Computed values

Mg4CdBeS3Te3 (Cm) was studied in r²SCAN50 (remark: doubtful: it includes the strain energy of another functional's geometry), where its Cd5BeS3Te3–Mg5BeS3Te3 mixing energy (Cm endmembers as reference) equals 10.40 meV/atom.